Calculated properties

HSE06 run on HfNbAl4 [F-43m, cubic] (remark: doubtful: it includes the strain energy of another functional's geometry) finished: formation energy = -0.43 eV per atom
r2SCAN run on InSb2GaAlAs5 [Cm, monoclinic] (remark: doubtful) finished: static dielectric constant = 20.6
HSE06 run on NbIn [P21/m, monoclinic] finished: calculated band gap = 0.00 eV
HSE06 run on MgCu4Zn [F-43m] finished: volume = 14.0 Å³ per atom